Crystal & Space group & System & Functional & Calculated bandgap energy [eV] \\
\hline
intermetallic Pt2Al3 & P-3m1, trigonal & +1% uniaxial strain along [11-20] & DFT (PBEsol) & 0.0 \\